When tetragonal Y<sub>2</sub>Pt<sub>2</sub>Bi(100) in P4/mbm (3.9 Å thick film) is calculated with AM05 (remark: doubtful: it includes the strain energy of another functional's geometry), the surface energy γ is 1.40 J/m².
We ran HISS on monoclinic AuSn<sub>2</sub>(001) in C2/c (4.3 Å thick film) (remark: doubtful: it includes the strain energy of another functional's geometry) and found that its surface energy γ is 0.56 J/m².
We ran DFT (r2SCAN) on tetragonal CaCoMnGe<sub>2</sub>(100) in I-4m2 (5.9 Å thick film) (remark: doubtful: it includes the strain energy of another functional's geometry) and found that its surface energy γ is 1.40 J/m².
When the (110) surface of BeGeN2 in I-42d (7.4 Å film) is calculated with DFT (PBEsol), the surface energy γ is 2.29 J/m².
We ran r2SCAN+D3(BJ) on monoclinic Ti<sub>2</sub>WCu<sub>4</sub>Al(010) in P2<sub>1</sub>/m (8.4 Å thick film) (remark: doubtful: it includes the strain energy of another functional's geometry) and found that its surface energy γ is 2.56 J/m².
When the (100) surface of Zr8Au in I4/mmm (4.8 Å film) is calculated with HISS (remark: doubtful: it includes the strain energy of another functional's geometry), the surface energy γ is 1.93 J/m².
When rhombohedral Pt<sub>3</sub>Ag<sub>2</sub>(10-11) in R-3m (9.6 Å thick film) is calculated with hybrid DFT (HSE06) (remark: doubtful: it includes the strain energy of another functional's geometry), the surface energy γ is 1.54 J/m².
When the (10-11) surface of Au4InGa2 in R-3m (7.3 Å film) is calculated with DFT (PBEsol), the surface energy γ is 0.66 J/m².
When tetragonal V<sub>2</sub>MoAu(001) in P4/nmm (12.3 Å thick film) is calculated with r2SCAN+SOC (remark: doubtful: it includes the strain energy of another functional's geometry), the surface energy γ is 1.37 J/m².
We ran GAM on cubic MnCoPtAl(110) in F-43m (8.4 Å thick film) (remark: doubtful: it includes the strain energy of another functional's geometry) and found that its surface energy γ is 2.01 J/m².
We ran DFT-LDA on rhombohedral KRhSe<sub>2</sub>(11-20) in R3m (9.6 Å thick film) (remark: doubtful: it includes the strain energy of another functional's geometry) and found that its surface energy γ is 0.82 J/m².
We ran SevenNet-l3i5 (machine-learned potential) on rhombohedral InCrO<sub>2</sub>(11-20) in R-3m (9.0 Å thick film) and found that its surface energy γ is 1.11 J/m².